Computed values

DFT (r2SCAN) predicts that Lu6UO12 (space group R-3) has an average Bader charge of Lu of 2.21 e, an average Bader charge of U of 2.98 e and an average Bader charge of O of -1.35 e. DFT (r2SCAN) gives PtMg5 (space group Pmma) an imaginary part of the interband dielectric function at 0.5 eV of 103, an imaginary part of the interband dielectric function at 0.75 eV of 78, an imaginary part of the interband dielectric function at 1 eV of 54, an imaginary part of the interband dielectric function at 1.25 eV of 32, an imaginary part of the interband dielectric function at 1.5 eV of 21 and an imaginary part of the interband dielectric function at 2 eV of 8.7. r2SCAN+rVV10 predicts that Sn2AgSb2 (space group C2/m) has a 5s-projected electron count per Sb site in the occupied bands of 1.7, a centre of gravity of the occupied Sb 5s states with respect to the Fermi energy of -9.20 eV, a 5p-projected electron count per Sb site in the occupied bands of 3.5 and a centre of gravity of the occupied Sb 5p states with respect to the Fermi energy of -2.84 eV. r2SCAN with spin–orbit coupling predicts that FrClF3 (space group I4/mmm) has a spin splitting of the valence band of 0.00 meV, a valence-band linear Rashba/Dresselhaus spin-splitting coefficient of 0.00 eV Å, an energy separation of the spin-split conduction bands of 0.00 meV and a coefficient α of the linear-in-k spin splitting in the conduction band of 0.00 eV Å. r2SCAN+rVV10 gives Na3CePu3S8 (space group R-3m) a volume magnetization μ_0M of 0.47 T. r2SCAN+rVV10 gives C12H12Cl4CuN2 (space group P-1) a CBM effective mass of 8.60 m0. DFT (r2SCAN) gives Sc6PS5 (space group C2/m) a daylight transmission at 10 nm thickness of 79 %, a width of the hyperbolic frequency range of 0.00 eV and a mean interband ε″ (800–2500 nm) of 16. DFT (r2SCAN) gives CoAgSe2 (space group P21/m) an E_form of -0.2 eV per atom.